Computed values

With PBEsol, we obtain for BaBeGe (P63/mmc) a density ρ of 5.07 g/cm3 and an electronic density of states at the Fermi level N(E_F) of 0.42 per eV per atom.

Calculations on GdCuO2 (Pnma, #62) with HSE06 yield a calculated energy gap of 3.66 eV.

With Boltzmann equation in PET-OMat, on a structure that the potential relaxed and DFT didn't, we obtain for InGaVO4F (C2/m, #12) (temperature: 300) a mean LTC at 300 K (phonon Boltzmann equation, machine-learned force field) of 7.90 W/m·K, a BTE-calculated κ_latt in the direction of easiest heat flow at 300 K (ML interatomic potential) of 15.72 W/m·K, a MLIP-BTE phonon thermal conductivity at 300 K, minimised over all directions of 3.21 W/m·K, a κ_ph anisotropy ratio (max/min, 300 K, MLFF + BTE) of 4.90, a direction-averaged LTC in the isotopically pure limit at 300 K (MLP-based phonon BTE) of 7.92 W/m·K and an average phonon broadening relative to mode frequency at 300 K from the BTE with a machine-learning force field of 1.64 %.

Calculations on LiIrSe2 (R-3m, #166) with HSE06 yield a calculated minimum direct band gap of 1.87 eV.

Calculations on CaB2O4 (Pbcn) with r²SCAN+rVV10 yield a shear modulus of elasticity of 43 GPa and a Young modulus of 111 GPa.

With r²SCAN+U, we obtain for IrVO4 (I4_1md, #109) (spin-unpolarized) a calculated energy gap of 0.11 eV.

With r²SCAN+rVV10, we obtain for Ba2Y9P8 (P-3m1, #164) an ω_max(Γ) without LO-TO splitting of 323 cm-1, a lowest optic-mode frequency ω_opt,min of 18 cm-1 and an in-phase vibration frequency of Ba and its periodic replicas of 41 cm-1.

Calculations on TbPdSn (Pnma) with r2SCAN (remark: 4f moments left out) yield a total magnetic moment per atom of 0.00 μ_B/atom.

Calculations on WO2 (P6_3/mmc, #194) (temperature: 300) with Boltzmann equation in r²SCAN+D4 yield an isotropically averaged lattice contribution to the thermal conductivity at 300 K (vdW-corrected r2SCAN) of 176.3 W/m·K, a smallest eigenvalue of the κ_L tensor at 300 K (r2SCAN-BTE) of 2.68 W/m·K, a ratio of maximum to minimum directional lattice thermal conductivity at 300 K from the Boltzmann transport equation with the r2SCAN functional of 98.11, an average frequency-normalised phonon linewidth at 300 K (Boltzmann transport, r2SCAN) of 0.35 % and a coherence fraction κ_C/(κ_P + κ_C) at 300 K from r2SCAN BTE calculations of 0.01 %.

Calculations on ScZrNb3C3N2 (R3m) with r2SCAN yield a density ρ of 6.94 g/cm3, an energy above the convex hull of competing phases of 30 meV per atom, an E_coh of 7.34 eV atom⁻¹ and an electronic density of states at the Fermi level N(E_F) of 0.28 per eV per atom.

Calculations on Sn2S3 (P6_3/mmc, #194) with vdW-DF-cx yield a total magnetic moment per atom of 0.00 μ_B/atom.

With r2SCAN, we obtain for LiBe2BO4 (I-4) a total magnetic moment per atom of 0.00 μ_B/atom.

Calculations on Y3N2S (P-3m1) with r²SCAN, for the best-conducting or the mean polarisation yield a lowest plasmon energy for the most conductive or the average polarisation of 1.86 eV.

With HSE06, we obtain for Zn2NiTi3O9 (P-3, #147) a calculated minimum direct band gap of 4.42 eV.

With r2SCAN, we obtain for Be2Si3O8 (C2, #5) an incompressibility of 60 GPa.

Calculations on Be7C2N2 (Fd-3m, #227) with HSE06 yield a calculated minimum direct band gap of 2.32 eV, a density ρ of 2.61 g/cm3 and an energy above the convex hull of competing phases of 82 meV per atom.

Calculations on VF2 (P-3m1) (temperature: 300) with Boltzmann equation in r²SCAN+U+rVV10 yield a mean relative phonon linewidth at 300 K (dispersion-corrected r2SCAN+U) of 0.90 % and an off-diagonal share of the phonon thermal conductivity at 300 K in an r2SCAN+U BTE calculation of 0.56 %.

Calculations on the PrRu4B4(1 0 0) surface (P4_2/n, #86) with r2SCAN yield an E_vac − E_F of 3.35 eV.

Calculations on Sr3Lu4O9 (R32, #155) with DD-r²SCANH with spin-orbit coupling yield a calculated energy gap of 5.79 eV.

Calculations on Ti2Ta3V3O16 (P-1, #2) with r2SCAN yield an average volume per atom of 10.9 Å3/atom.

With r²SCAN+rVV10, we obtain for AgCuZnAlSe4 (I-4, #82) a Young modulus of 43 GPa.

With r²SCANh, we obtain for Ge3SiO8 (P21/c) an average volume per atom of 8.8 Å3/atom.

Calculations on CaCd2Sb2 (P-3m1, #164) (temperature: 600, bands: hse06, carriers: holes, doping: 19) with r²SCAN's bands fitted to HSE06's (with spin-orbit coupling) yield a HSE06 band gap of the underlying bands, including spin–orbit coupling of 0.56 eV.

With r²SCAN's bands fitted to HSE06's (with spin-orbit coupling), we obtain for Cs2MgCdBr6 (Fm-3m) (temperature: 600, bands: hse06, doping: 21) a HSE06+SOC band gap of the bands used (negative for band overlap) of 2.74 eV.